Simulation summary

Crystal; Space group; System; Method; Remark; Result
WTiMo2Se8; Imm2; neutral Mo_Se center (site 1 of 4), 24-atom simulation cell; SG4; doubtful: the cells may differ in a second way, such as a distortion that only some of them made, so their differences needn't come from the stated change; density of states within about 0.4 eV of the Fermi energy 0.295 states/eV per atom
ScCu6O8; Fm-3m; neutral Vac_Cu center, 30-atom simulation cell; DFT (PBEsol); -; density of states within about 0.4 eV of the Fermi energy 0.424 states/eV per atom
Cr3Si-type Ti3Pt; -; Ta_Ti center, 1/24 substitution; DFT (PBEsol); -; density of states within about 0.4 eV of the Fermi energy 1.145 states/eV per atom
CsCl-type TiRu; -; Sc_Ru center, x_Sc = 12.5%; hybrid DFT (HSE06); -; density of states within about 0.4 eV of the Fermi energy 0.451 states/eV per atom
Y6BiP2Te3; P-1; Gd_Y center (next to 1 Bi, 2 P and 3 Te), 1/18 substitution; DFT (r2SCAN); -; "density of states within about 0.4 eV of the Fermi energy 0.326 states/eV per atom; spin polarization around the Fermi energy -0.60 %; net spin magnetisation per cell 7.103 Bohr magnetons; maximum spin magnetic moment on a single atom 7.094 Bohr magnetons"
Ba3Fe2BiO9; P-3m1; -; DFT (PBEsol); -; "density of states within about 0.4 eV of the Fermi energy 0.253 states/eV per atom; spin polarization around the Fermi energy -13.46 %; maximum spin magnetic moment on a single atom 2.762 Bohr magnetons"
CoNi5Cu4; P4/mmm; Zn_Cu center (site 2 of 2), x_Zn = 25%; DFT (PBEsol); -; "density of states within about 0.4 eV of the Fermi energy 1.043 states/eV per atom; spin polarization around the Fermi energy -24.04 %; net spin magnetisation per cell 2.837 Bohr magnetons; maximum spin magnetic moment on a single atom 1.735 Bohr magnetons"
Rh2Pt; I4/mmm; neutral Vac_Rh center, 27-atom simulation cell; MS1; -; density of states within about 0.4 eV of the Fermi energy 1.281 states/eV per atom
MoRu2Ni; P4/mmm; Pd_Ni center, 1/8 substitution; hybrid DFT (HSE06); -; density of states within about 0.4 eV of the Fermi energy 0.472 states/eV per atom
Ge2SbTe4; P-1; -; DFT (r2SCAN); -; density of states within about 0.4 eV of the Fermi energy 0.330 states/eV per atom
HfNb4MoN6; R3; W_Hf center, 1/4 substitution; BEEF-vdW; -; density of states within about 0.4 eV of the Fermi energy 0.181 states/eV per atom
Ta3MnRu2; P4/mmm; -; DFT (PBEsol); -; density of states within about 0.4 eV of the Fermi energy 0.800 states/eV per atom